First-principles data

When a surface F atom (bonded to Hf; 1.8 Å below the adsorbate-free surface's top heavy atom) beside intact adsorbed Mo(CO)6 on F-terminated amorphous HfO2 (6.7 F nm⁻²) (coverage 0.84 per nm²) is calculated with r2SCAN on r2SCAN+rVV10 geometries (remark: one small patch, and a learned potential made the glass; the surface is metastable, as it has a lower form), the Bader charge of F (ground state) is -0.75 e and the Bader charge of F (with the core hole, counting its charge) is 0.02 e.